Vacancy-mediated migration of cadmium in intermetallic ScAl (space group Pm-3m) (at an Al lattice site with a paired Al vacancy, rich limits bounded by the pure elements or by spontaneously forming vacancies, no competing compounds included) was studied in RPBE on r2SCAN geometries (remark: the same calculation in r2SCAN missed its lab check; the whole cell distorts, so it may depend on the cell's size; an upper bound; diffusion in real samples may be far faster), where its Ea for diffusion, equilibrium cv, Sc-rich equals 2.80 eV and its Ea for diffusion, equilibrium cv, Al-rich equals 3.67 eV.

a rearranged form of hydroxylated hexagonal La2O3(0001), with OH, after adsorbing 5.0 HF per nm² (1.20 nm² cell) was studied in RPBE//r2SCAN+rVV10 (remark: a rebuilt layer, which a real surface needn't reach), where its shift of the vacuum level from the unmodified surface, relative to the potential deep in the slab equals 0.85 eV.